First-principles data

HSE06 hybrid DFT gives a manganese–beryllium defect pair (Mn_Ga–Be_Ga) in α-GaN (charge -1, spin 2, about Cs symmetry, nucleus: Ga with 4 N at 1.94 to 1.97 Å, 3.1 Å from the atom with the most spin, mean of 2 alike) (remark: the isotropic part lacks core polarization) a ⁶⁹Ga A-tensor eigenvalue of least magnitude of 20.4 MHz, an intermediate-magnitude principal value of the ⁶⁹Ga hyperfine tensor of 20.6 MHz and a principal value of A(⁶⁹Ga) with the greatest magnitude of 23.5 MHz.